Formula; Space group; Theory; Result
trigonal SrCs₃Ge₂Cl₉; P3̄m1; r²SCAN+rVV10; "average QTAIM charge of Cs 0.89 e; average QTAIM charge of Sr 1.59 e; average QTAIM charge of Ge 1.20 e; average QTAIM charge of Cl -0.74 e"
monoclinic K₃EuP₂O₈; P2₁/m; r2SCAN; "average QTAIM charge of K 0.87 e; average QTAIM charge of Eu 2.20 e; average QTAIM charge of P 3.85 e; average QTAIM charge of O -1.56 e"